At the LDA level, Pb2Ge3C (No. 8) (in the unit cell of Sn2Ge3C) shows a N(E) within ~0.2 eV of EF of 0.115 states/eV per atom.
According to SG4, Ti4TaRh3 (P4/mmm) (on the lattice of Ti4TaCu3) has a N(E) within ~0.2 eV of EF of 1.076 states/eV per atom.
According to N12, Ba2IrZnN (No. 123) (-1% strain applied along the [110] axis) has a N(E) within ~0.2 eV of EF of 0.467 states/eV per atom, an energy relative to the unstrained structure of 0.182 meV atom⁻¹ and a uniaxial stress σ (positive in tension) of -0.188 GPa.
According to GGA-PBEsol, hexagonal diamond Sn (ε_biax = -1% in the (0001) plane) has a N(E) within ~0.2 eV of EF of 0.058 states/eV per atom, an energy relative to the unstrained structure of 2.598 meV atom⁻¹ and an average in-plane stress (tensile positive) of -0.992 GPa.
According to vdW-DF2, Mn3Co (No. 194) has a N(E) within ~0.2 eV of EF of 1.266 states/eV per atom.
According to HISS, TiTaMg2 (No. 123) has a N(E) within ~0.2 eV of EF of 0.405 states/eV per atom, a spin polarization near the Fermi level of 8.81 % and a maximum local spin moment of 1.497 μB.
According to rSCAN, TaRhCo (P63/mmc) (+3% biaxial strain in the (0001) plane) has a N(E) within ~0.2 eV of EF of 0.971 states/eV per atom, an energy relative to the unstrained structure of 40.01 meV atom⁻¹ and an average in-plane stress (tensile positive) of 14.95 GPa.
According to HISS, PtCu3 (No. 65) (in the unit cell of PtPd3) has a N(E) within ~0.2 eV of EF of 0.254 states/eV per atom and a Fermi velocity averaged over the Fermi surface of 9.661 10⁵ m/s.